{"compound": "Ni₂B", "space_group": "Fddd, orthorhombic", "method": "DFT (r2SCAN)", "ΔE vs. competing phases [meV per atom]": 24, "DOS at E_F [per eV per atom]": 0.62}
{"compound": "HfZrO₄", "space_group": "P2₁, monoclinic", "method": "DFT (r2SCAN)", "ΔE vs. competing phases [meV per atom]": 19}
{"compound": "K8Sr8BiV7O32", "space_group": "P1", "method": "DFT (r2SCAN)", "ΔE vs. competing phases [meV per atom]": 27}
{"compound": "ZnSn₃O₇", "space_group": "P6₃, hexagonal", "method": "DFT (r2SCAN)", "ΔE vs. competing phases [meV per atom]": 110}
{"compound": "Sr₃PbTeSe₃", "space_group": "Pm3̄m, cubic", "method": "r2SCAN+rVV10", "remark": "with spin-orbit coupling", "ΔE vs. competing phases [meV per atom]": 83}
{"compound": "Gd₂O₃", "space_group": "R3̄m, rhombohedral", "method": "DFT (r2SCAN)", "ΔE vs. competing phases [meV per atom]": 107}
{"compound": "LiPd₂ScTe₂", "space_group": "R3̄m, rhombohedral", "method": "r2SCAN+rVV10", "remark": "with spin-orbit coupling", "ΔE vs. competing phases [meV per atom]": 81}
{"compound": "Pd₃Pt₃BeTe₂", "space_group": "P6̄2m, hexagonal", "method": "DFT (r2SCAN)", "ΔE vs. competing phases [meV per atom]": 107, "DOS at E_F [per eV per atom]": 0.49}
{"compound": "Cs₂BaSiO₄", "space_group": "C2/m, monoclinic", "method": "DFT (r2SCAN)", "ΔE vs. competing phases [meV per atom]": -13}
{"compound": "BAsO₄", "space_group": "C222₁, orthorhombic", "method": "DFT (r2SCAN)", "ΔE vs. competing phases [meV per atom]": 19}
{"compound": "BaLaPt₄", "space_group": "F4̄3m, cubic", "method": "DFT (r2SCAN)", "ΔE vs. competing phases [meV per atom]": 49, "DOS at E_F [per eV per atom]": 0.74}
{"compound": "Sr₆CrTi₅IrV₁₁O₄₈", "space_group": "P1, triclinic", "method": "DFT (r2SCAN)", "ΔE vs. competing phases [meV per atom]": 12}
{"compound": "Cu27Pb2Sn24Sb4", "space_group": "C2/m", "method": "DFT (r2SCAN)", "remark": "with spin-orbit coupling", "ΔE vs. competing phases [meV per atom]": 51}
{"compound": "Zn₅Al₁₈O₃₂", "space_group": "P4̄2m, tetragonal", "method": "hybrid DFT (HSE06)", "ΔE vs. competing phases [meV per atom]": 29}
{"compound": "Cs₂NiPt₃Ge₄", "space_group": "C222, orthorhombic", "method": "DFT (r2SCAN)", "ΔE vs. competing phases [meV per atom]": 34, "DOS at E_F [per eV per atom]": 0.38}
{"compound": "Pb₂GaTaO₆", "space_group": "R3, rhombohedral", "method": "DFT (r2SCAN)", "remark": "with spin-orbit coupling", "ΔE vs. competing phases [meV per atom]": 59}
{"compound": "Fe₂(TeO₃)₃", "space_group": "Pnma, orthorhombic", "method": "DFT (r2SCAN)", "ΔE vs. competing phases [meV per atom]": 11}
{"compound": "Pb₂AlTaO₆", "space_group": "Fm3̄m, cubic", "method": "DFT (r2SCAN)", "remark": "with spin-orbit coupling", "ΔE vs. competing phases [meV per atom]": 58}
{"compound": "Pd₃₀Rh₆Te₂₃", "space_group": "P1, triclinic", "method": "DFT (r2SCAN)", "ΔE vs. competing phases [meV per atom]": 43, "DOS at E_F [per eV per atom]": 0.41}
{"compound": "Sc₂Zr₁₇Cu₆Ga₃Si₂₅S₄", "space_group": "Amm2, orthorhombic", "method": "DFT (r2SCAN)", "ΔE vs. competing phases [meV per atom]": 26, "crystal binding energy relative to isolated atoms [eV atom⁻¹]": 5.47, "DOS at E_F [per eV per atom]": 0.27}
{"compound": "Zn₇TlInGe₇As₁₆", "space_group": "P1, triclinic", "method": "hybrid DFT (HSE06)", "ΔE vs. competing phases [meV per atom]": 18}
{"compound": "Ca₃Y₂Ge₅", "space_group": "Cmcm, orthorhombic", "method": "DFT (r2SCAN)", "ΔE vs. competing phases [meV per atom]": 8, "DOS at E_F [per eV per atom]": 0.30}
{"compound": "Al2N", "space_group": "R3m", "method": "DFT (r2SCAN)", "ΔE vs. competing phases [meV per atom]": 93, "DOS at E_F [per eV per atom]": 0.12}
{"compound": "Al15Sn8O28(PO4)", "space_group": "P1", "method": "r2SCANh", "ΔE vs. competing phases [meV per atom]": 160}
{"compound": "Na₂Mg₂OS₂", "space_group": "I4/mmm, tetragonal", "method": "r2SCAN+rVV10", "ΔE vs. competing phases [meV per atom]": 37}
{"compound": "TaNb₂N₃", "space_group": "P6̄m2, hexagonal", "method": "DFT (r2SCAN)", "ΔE vs. competing phases [meV per atom]": 13}
{"compound": "CuPF₆", "space_group": "R3̄, rhombohedral", "method": "r2SCAN+rVV10", "ΔE vs. competing phases [meV per atom]": 78}
{"compound": "Y₂WC₂", "space_group": "C2/c, monoclinic", "method": "DFT (r2SCAN)", "remark": "with spin-orbit coupling", "ΔE vs. competing phases [meV per atom]": 43}
{"compound": "LiPa₃O₈", "space_group": "Pm3̄m, cubic", "method": "DFT (r2SCAN)", "ΔE vs. competing phases [meV per atom]": -30}
{"compound": "Cu15B16HSe31S", "space_group": "P1", "method": "r2SCANh", "ΔE vs. competing phases [meV per atom]": 18}
{"compound": "Nb₄KrF₂₂", "space_group": "P1̄, triclinic", "method": "r2SCAN+rVV10", "ΔE vs. competing phases [meV per atom]": 18}
{"compound": "BiCuSnO₂S", "space_group": "P4/nmm, tetragonal", "method": "rev-vdW-DF2", "remark": "with spin-orbit coupling", "ΔE vs. competing phases [meV per atom]": 65}